Simulation summary

Ba2MgAl3Ge4 (P-4m2) by r²SCAN → Ba 5d PDOS at EF (states/eV/Ba atom) 0.22, Al 3p PDOS at EF (states/eV/Al atom) 0.23, Ge 4s PDOS at EF (states/eV/Ge atom) 0.050, Ge 4p PDOS at EF (states/eV/Ge atom) 0.20
La-Pt-Al compound LaPt4Al6 (P-6m2, #187) by r²SCAN → La 5d PDOS at EF (states/eV/La atom) 0.59, La 4f PDOS at EF (states/eV/La atom) 0.092, Pt 5d PDOS at EF (states/eV/Pt atom) 0.19, Al 3p PDOS at EF (states/eV/Al atom) 0.32
Cu-Zn-Ga compound CuZn4Ga (I4/mcm, #140) by r²SCAN → Cu 3d PDOS at EF (states/eV/Cu atom) 0.062, Zn 3d PDOS at EF (states/eV/Zn atom) 0.007, Ga 4s PDOS at EF (states/eV/Ga atom) 0.064, Ga 4p PDOS at EF (states/eV/Ga atom) 0.33
Ba2Pd2Sb (barium palladium antimonide) (C2/c, #15) by r2SCAN+rVV10 → Ba 5d PDOS at EF (states/eV/Ba atom) 0.42, Pd 4d PDOS at EF (states/eV/Pd atom) 0.29, Sb 5s PDOS at EF (states/eV/Sb atom) 0.030, Sb 5p PDOS at EF (states/eV/Sb atom) 0.77
Ca-Mg compound CaMg2 (P63/mmc, #194) by r²SCAN → Ca 3d PDOS at EF (states/eV/Ca atom) 0.68
YPdB4 (yttrium palladium boride) (I4/mmm, #139) by r²SCAN → Y 4d PDOS at EF (states/eV/Y atom) 0.38, Pd 4d PDOS at EF (states/eV/Pd atom) 0.29, B 2p PDOS at EF (states/eV/B atom) 0.14
Hf3Ni2PdAl3 (P-62m) by r²SCAN → Hf 5d PDOS at EF (states/eV/Hf atom) 0.53, Ni 3d PDOS at EF (states/eV/Ni atom) 0.33, Pd 4d PDOS at EF (states/eV/Pd atom) 0.080, Al 3p PDOS at EF (states/eV/Al atom) 0.17
ordered Hf0.5Ti0.5Pt3 (P4/mmm, #123) by r²SCAN → Hf 5d PDOS at EF (states/eV/Hf atom) 0.074, Ti 3d PDOS at EF (states/eV/Ti atom) 0.64, Pt 5d PDOS at EF (states/eV/Pt atom) 0.041